Compound, Space group, Case, Theory, Remark, Result
nickel monosilicide, "Pnma, no. 62", "boron trapped by the nickel vacancy, B with 4 Si and 1 Ni neighbors", PBEsol on rescaled r2SCAN geometries, not checked against measurements, "vacancy trapping energy of interstitial boron neglecting zero-point energy (positive when trapping is favorable) 0.98 eV; energy released when the vacancy captures an interstitial B atom (positive if exothermic, with r²SCAN zero-point correction) 0.97 eV"
titanium monoaluminide, "P4/mmm, no. 123", "boron trapped by the titanium vacancy, B with 4 Ti and 8 Al neighbors", r2SCAN+rVV10 on rescaled r2SCAN geometries, "not checked against measurements; run without spin, though r2SCAN would give the crystal moments; it has a very soft mode at the vacancy, so its vibrations are rough", "energy released when the vacancy captures an interstitial B atom (positive if exothermic, with r²SCAN zero-point correction) 0.41 eV"
TiN, Fm-3m, "B trapped at a vacancy of Ti, B next to 3 N", r2SCAN meta-GGA, not checked against measurements, vacancy trapping energy of interstitial boron neglecting zero-point energy (positive when trapping is favorable) 3.93 eV; vacancy trapping energy of interstitial boron with zero-point correction (positive when trapping is favorable) 3.93 eV
W, Im-3m, "B trapped at a vacancy, B next to 5 W", r2SCAN meta-GGA, not checked against measurements, vacancy trapping energy of interstitial boron neglecting zero-point energy (positive when trapping is favorable) 2.89 eV; vacancy trapping energy of interstitial boron with zero-point correction (positive when trapping is favorable) 2.97 eV